Simulation summary

crystal	symmetry	case	theory	electronic permittivity, as AMSET was given it
ZrBr2	P63/mmc	temperature: 900, bands: hse06, carriers: holes, doping: 19	perturbation theory (r2SCAN)	9.2
Te5S	C2	temperature: 600, bands: hse06, carriers: electrons, doping: 19	perturbation theory (r2SCAN)	21.2
ZrSnTe3 (zirconium tin telluride)	R-3, No. 148	-	perturbation theory (r2SCAN)	22.8
BiInGe2Te6	R3, No. 146	temperature: 900, bands: hse06, carriers: electrons, doping: 19	perturbation theory (r2SCAN)	13.4
AgInTe2 (silver indium telluride)	I-42d, No. 122	temperature: 600, bands: hse06, carriers: holes, doping: 19	perturbation theory (r2SCAN)	9.8
Na2AgSb (sodium silver antimonide)	Cmcm, No. 63	temperature: 600, bands: hse06, carriers: electrons, doping: 19	perturbation theory (r2SCAN)	10.4
YAgSe2	P3m1	temperature: 900, bands: hse06, carriers: holes, doping: 19	perturbation theory (r2SCAN)	7.0
CdZnSbAs	Pca2_1, No. 29	-	perturbation theory (r2SCAN)	20.9
Y3AgCuAuTe6	Cm	-	perturbation theory (r2SCAN)	9.5
AgCuInGaTe4	I-4, No. 82	-	perturbation theory (r2SCAN)	10.9
CuCdAlTe3 (copper cadmium aluminum telluride)	Cm, No. 8	-	perturbation theory (r2SCAN)	8.4
CuAgP4	P-1	temperature: 600, bands: hse06, carriers: holes, doping: 19	perturbation theory (r2SCAN)	13.7